DFT results

| compound | symmetry | functional | result | measured |
|---|---|---|---|---|
| Tb2Mo2Fe15 | R-3m | DFT-r2SCAN | crystal density 8.35 g/cm^3; ΔE vs. competing phases 41 meV per atom; DOS at the Fermi level 0.58 per eV per atom | - |
| MnTiN₂ | P6₃mc | DFT-r2SCAN | crystal density 5.10 g/cm^3; ΔE vs. competing phases 54 meV per atom; cohesive energy E_c 5.59 eV per atom | - |
| Cr₂MoO₇ | Cm | DFT-r2SCAN | crystal density 4.37 g/cm^3; ΔE vs. competing phases 121 meV per atom; cohesive energy E_c 5.27 eV per atom; DOS at the Fermi level 0.18 per eV per atom | - |
| NaSrNbVO₆ | P2₁ | DFT-r2SCAN | crystal density 4.87 g/cm^3; ΔE vs. competing phases 32 meV per atom; cohesive energy E_c 5.97 eV per atom | - |
| CaCu₃Rh₂Ge₂O₁₂ | Pn3̄ | DFT-r2SCAN | crystal density 6.59 g/cm^3; cohesive energy E_c 4.71 eV per atom; DOS at the Fermi level 0.332 per eV per atom | - |
| scheelite-type CaSeO₄ | - | DFT-r2SCAN | crystal density 4.09 g/cm^3; ΔE vs. competing phases -111 meV per atom; cohesive energy E_c 4.48 eV per atom | density = 3.93 g/cm³ (tetragonal) |
| VAu | P4/mmm | DFT-r2SCAN | crystal density 12.88 g/cm^3; cohesive energy E_c 4.16 eV per atom; DOS at the Fermi level 0.86 per eV per atom | - |
| double perovskite Ba₂CaIrO₆ | - | r2SCAN+rVV10 | crystal density 6.91 g/cm^3; cohesive energy E_c 5.59 eV per atom | - |
| CsFe₁₂Si₁₆O₄₈ | C2 | r2SCAN+U+rVV10 | crystal density 3.40 g/cm^3; ΔE vs. competing phases 31 meV per atom | - |
| GdNbSiN₄ | C2/c | r2SCAN+rVV10 | crystal density 5.83 g/cm^3; ΔE vs. competing phases 99 meV per atom; cohesive energy E_c 6.41 eV per atom | - |
| Cu₅O₄F | P2₁ | DFT-r2SCAN | crystal density 6.01 g/cm^3; ΔE vs. competing phases 40 meV per atom; cohesive energy E_c 4.02 eV per atom | - |
| MgTiN2 | R-3m | DFT-r2SCAN | crystal density 4.26 g/cm^3; ΔE vs. competing phases -119 meV per atom; cohesive energy E_c 5.56 eV per atom | - |
| zircon-type ScAsO4 | I41/amd | DFT-r2SCAN | crystal density 4.41 g/cm^3; ΔE vs. competing phases -117 meV per atom; cohesive energy E_c 5.51 eV per atom | - |
| Co3RhSi2 | P4/nmm | DFT-r2SCAN | crystal density 7.96 g/cm^3; ΔE vs. competing phases 93 meV per atom; cohesive energy E_c 5.18 eV per atom; DOS at the Fermi level 0.51 per eV per atom | - |
| Hf₂Ga₂N | P4/nmm | DFT-r2SCAN | crystal density 9.36 g/cm^3; ΔE vs. competing phases 390 meV per atom; cohesive energy E_c 5.32 eV per atom; DOS at the Fermi level 0.31 per eV per atom | - |
| Ru₂Ag₃As₅ | P2₁/c | r2SCAN+rVV10 | crystal density 8.55 g/cm^3; ΔE vs. competing phases 45 meV per atom; cohesive energy E_c 4.06 eV per atom; DOS at the Fermi level 0.12 per eV per atom | - |